First-principles data

Task: estimate the r²SCAN result for Ti4RhAg (P4/mmm).
Answer: average volume per atom 16 Å3/atom

Q: What does r2SCAN+D3(BJ) give for In6AlN7 (R3m)?
A: The computed energy gap between occupied and unoccupied states is 0.173 eV.